BaSrSnTiO6 (Pmm2) / SevenNet-l3i5 (machine-learned potential) (remark: doubtful: the cell and its end members may not have kept one structure) / energy of mixing from Ba2SnTiO6 and Sr2SnTiO6 in the P4mm structure: 2.532 meV/atom